Calculated properties

* AlCr$_{7}$O$_{12}$ [No. 148]: r2SCAN+U total magnetic moment per atom 0.0 μ_B/atom
* Ti$_{3}$OsIr [No. 107]: DFT (PBEsol) G 107 GPa, tensile modulus 275 GPa
* BaY$_{2}$Te$_{4}$ [No. 12]: hybrid DFT (HSE06) theoretical E$_{gap}$ 1.6 eV
* TiSi3 [P21/m]: DFT (r2SCAN) ΔE$_{f}$ -0.3 eV atom⁻¹